Simulation summary

| Crystal | Case | Functional | Remark | Axial hyperfine parameter b of ⁹¹Zr (defined by A∥ = a + 2b) [MHz] |
|---|---|---|---|---|
| monoclinic ZrO2 | Cl_O–Si_Zr complex, charge 0, spin 1/2, on the O site with 3 Zr at a mean 2.09 Å, about C1 symmetry, nucleus: Zr with 7 O at 2.05 to 2.31 Å, 3.3 Å from the atom with the most spin | PBEsol on HSE06 geometries | hardly checked against measurements for such a metal; this charge is never the stable one; the orbital term is left out, and may be large; the isotropic part lacks core polarization | -1.48 |